DFT results

| compound | space group | case | theory | remark | result |
|---|---|---|---|---|---|
| KVN2 | Fd-3m, cubic | - | DFT-PBEsol | - | B_0 110 GPa |
| Ca2CrP3 | P-1, triclinic | (001)-plane biaxial strain: -3%, cell clamped out of plane | DFT-r2SCAN | - | N(E) within ~0.4 eV of E_F 0.384 states/eV per atom; E(ε) − E(0) 14.64 meV/atom; half-trace of the in-plane stress tensor (compression negative) -4.022 GPa |
| Y4Hf3Zr3O18 | Cm, monoclinic | at 5 gigapascals | DFT-HSE06 | doubtful | average electron effective mass 0.88 m₀ |
| Si5CSn4 | R3m, rhombohedral | - | LAK | doubtful: it includes the strain energy of another functional's geometry | enthalpy of formation 0.43 eV atom⁻¹ |
| ZrTiCo2 | Fm-3m, cubic | - | DFT-PBEsol | - | elastic constant C12 129.0 GPa; elastic constant C44 36.34 GPa; largest local spin magnetic moment μ_spin 0.539 μB; VRH Poisson's ratio 0.394; longitudinal acoustic velocity (polycrystalline average) 5.072 km/s; isotropic aggregate V_S 2.119 km/s |
| Ir4PdNi | Amm2 | - | MACE-MPA-0 (machine-learned potential) | - | lowest optical phonon frequency at Γ (imaginary shown as negative) 71.28 cm⁻¹ |
| HgCd3Se3Te | P3m1, trigonal | lattice parameters set to HgZn3Se3Te values | HISS | - | calculated E_g 0.95 eV |
| ZrPtSe3Te | Cm, monoclinic | at 1 gigapascals | MGGAC | - | N(E) within ~0.2 eV of E_F 0.122 states/eV per atom |
| CsSrBi | P4/nmm, tetragonal | at 3 gigapascals | DFT-HSE06 | - | calculated minimum direct band gap 1.724 eV; G_VRH 5.99 GPa; aggregate Young's modulus Y (VRH) 16.69 GPa; elastic constant C11 39.22 GPa; elastic constant C12 16.16 GPa; elastic constant C13 20.67 GPa |
| BeZn3TeS3 | Imm2, orthorhombic | ordered Cm structure with 42% unlike-atom pairs | DFT-r2SCAN | - | enthalpy of formation -0.83 eV atom⁻¹ |
| SrK6F8 | R-3, rhombohedral | - | DFT (LDA) | - | calculated E_g 5.15 eV |
| C7H5P | Pc, monoclinic | -0.5% uniaxial deformation along [010] | DFT-r2SCAN | doubtful: the cell may not be fully relaxed | hole conductivity effective mass (directional harmonic mean) 3.457 m₀ |